First-principles data

At the optB86b-vdW level, an antiparallel bilayer of CdI2-type CaCl2 on InSe sliding from AbbA BaC to AbbA CbA stacking (stacking listed bottom to top, anions in uppercase, layers strained to a common in-plane lattice constant) (remark: not checked against measurements) shows a lattice constant of 4.036 Å, a change in the electrostatic potential step (vacuum above minus below) of 79.1 mV and a switchable 2D polarization (half the magnitude of the change in the vertical dipole per area) of 0.350 pC/m.

At the r2SCAN+rVV10 level, a parallel WSe2 bilayer whose stacking order changes from AbA BcB to AbA CaC as one layer slides over the other (anion sites in capitals, lowest plane first, at a biaxial strain of +4%) (remark: not checked against measurements) shows a lattice constant (fixed at the lone layer's with this strain) of 3.435 Å, a change in the electrostatic potential step (vacuum above minus below) of 121.6 mV, a switchable 2D polarization (half the magnitude of the change in the vertical dipole per area) of 0.538 pC/m, an interlayer binding energy of 20.36 meV/Å², a sliding barrier of 17.11 meV per unit cell and a sliding barrier per area of 1.674 meV/Å².

According to r²SCAN, a monolayer of In2Se3 based on the α-In2Se3 structure (under -2% biaxial strain, relaxed from a polar initial structure, fourfold-coordinated metal at the bottom and sixfold-coordinated metal on top) (remark: not checked against measurements) has a lattice constant of 3.972 Å, a thickness between its outer atomic planes of 6.84 Å, a height of the middle anion above the metals' mean of 0.399 Å, an out-of-plane 2D polarization (positive upward) of -12.20 pC/m, an electrostatic potential step (vacuum above minus below) of -1.378 V and a mean in-plane 2D stress (positive if tensile) of -2.24 N/m.

According to LDA, a bilayer of H-WSTe (Te-W-S from the bottom) on WSe2 sliding from AbA BcB to AbA CaC stacking (stacking listed bottom to top, anions in uppercase, layers strained to a common in-plane lattice constant) (remark: not checked against measurements) has a lattice constant of 3.276 Å, a change in the electrostatic potential step (vacuum above minus below) of 91.9 mV, a switchable 2D polarization (half the magnitude of the change in the vertical dipole per area) of 0.407 pC/m, a sliding barrier (out of AbA CaC stacking) of 22.54 meV per unit cell, a sliding barrier per area (out of AbA CaC stacking) of 2.426 meV/Å² and a sliding barrier (out of AbA BcB stacking) of 12.72 meV per unit cell.